A surface Cu atom (bonded to O, and to O of the adsorbate; 0.5 Å below the adsorbate-free surface's top heavy atom; one of 2 alike) beside reacted 2,2,6,6-tetramethyl-3,5-heptanedione (enol) (split into C11H19O2 (on Cu) and H (on O)) on pristine Cu2O(111) (coverage 0.81 × 10¹⁴ cm⁻²) was studied in HSE06 ΔSCF on r2SCAN+rVV10 geometries (remark: its lab check passed, but had no case like this; another termination may be more stable; the surface is metastable, as it has a lower form; includes a rearrangement of the slab; other products may be lower; less sure for a transition metal in a compound), where its core-level Cu 2p3/2 binding-energy shift (relative to the substrate's own line) equals 0.23 eV.